crystal  symmetry  functional  total energy with respect to the P3m1 structure [meV per atom]
SiC  P6$_3$/mmc  MACE-MPA-0 (machine-learned potential)  895.6